We ran OFR2 on monoclinic AgPd3Au2Sn8 (No. 6) (remark: doubtful: it includes the strain energy of another functional's geometry) and found that its formation energy from the elements is -0.27 eV/atom.